Simulation summary

- uncovered (110) face of molybdenum, surface Mo atom (bonded to 10 Mo, and to C and Hf of the adsorbate; 0.1 Å above the adsorbate-free surface's top heavy atom) beside intact adsorbed Hf(MeCp)2Me(OMe), θ = 0.65 nm⁻²: r2SCAN+rVV10 (remark: partly dissociated, with a bond stretched by over 18%; at best metastable, as a reacted form is lower) smallest bonded Mo–Mo distance 2.69 Å, largest bond length d(Mo–Mo) 3.26 Å, Mo–C bond length to the adsorbate 2.33 Å, Mo–Hf bond length to the adsorbate 3.02 Å